Calculated properties

We ran r²SCAN on the (10-10) facet of hexagonal Ga4Pd6Sr (P-6m2) and found that its surface energy γ is 1.25 J/m2. We ran r²SCAN on the (101) facet of D022 Al3V and found that its surface energy γ is 2.03 J/m2. We ran r²SCAN+rVV10 on the (101) surface of In4SbTe3 (I4/mmm) and found that its surface energy γ is 0.50 J/m2. We ran r²SCAN on the (101) facet of tetragonal BeNi2 (I4/mmm) and found that its surface energy γ is 2.66 J/m2.